Within HSE06, Mg5Zn [Pmma] is found to have a near-Fermi-level density of states (DOS, window half-width ≈ 0.4 eV) of 0.321 states/eV per atom.